DFT results

r2SCAN+rVV10 predicts that the etch step (*O)3Si(OH) + H2O(g) + H2O(g) → (*O)2Si(OH)2 + *OH + H2O(g) (H2O breaking the Si-O back bond, with a second H2O as the proton's relay) on amorphous SiO2 surface bearing 1.4 free OH groups per square nanometer (scission of the 1.66 Å bond at the Si with starting Si-O bonds of 1.62, 1.64, 1.64 and 1.66 Å, in-plane cell area 1.45 nm²) (remark: not checked against measurements; one patch of a glass that a learned potential made; one site of one small amorphous model; the surface is metastable, as it has a lower form) has an E_coads (both molecules before reaction, negative when bound) of -2.00 eV, an overall reaction energy (isolated reactants to isolated products) of -2.00 eV, a reaction energy ΔE_r (free reactants to adsorbed products, desorption excluded) of -2.50 eV and a desorption energy of the gas-phase product of 0.50 eV.

rev-vdW-DF2//r2SCAN+rVV10 predicts that the etch step (*N)2(*NH)SiF + HF(g) + NH3(g) → (*N)2SiF2···*NH2 + NH3(g) (HF adding across the Si-N back bond (to *NH), with NH3 as the proton's relay) on β-Si3N4(0001) terminated with 6.0 OH/nm² and 6.0 NH/nm² (A = 1.50 nm² per surface cell) (remark: not checked against measurements; a proton is already shared or passed in the adsorbed state; the surface is metastable, as it has a lower form) has an E_coads of both molecules before reaction (negative if bound) of -1.42 eV.

rev-vdW-DF2//r2SCAN+rVV10 gives the etch step (*GeH)(*Si)2Si(OH) + HF(g) + H2O(g) → (*GeH)(*Si)2SiF + H2O(g) + H2O(g) (HF replacing OH, with H2O as the proton's relay) on Si0.5Ge0.5(100) fully covered by OH–Si–Ge–H dimers, with the adsorbates on alternating sides of the row (initial d(Si–O) = 1.66 Å, d(Si–Si) = 2.35 and 2.36 Å, d(Si–Ge) = 2.47 Å at the reacting Si, 1.66 Å bond cleaved, 1.22 nm² supercell) (remark: not checked against measurements; one random arrangement of the alloy) an E_coads (both molecules before reaction, negative when bound) of -1.29 eV, an overall reaction energy (isolated reactants to isolated products) of -0.37 eV, a reaction energy ΔE_r (free reactants to adsorbed products, desorption excluded) of -1.20 eV and an energy required to desorb both gaseous products of 0.83 eV.